First-principles data

When neutral V(N) (next to 3 Hf and 3 Zr) in TaZr₂HfN₄ (P3m1) (32-atom supercell) is calculated with r²SCAN, the mean outward shift of the defect site's first shell of neighbours is 0.022 Å and the largest shift of a host atom is 0.042 Å.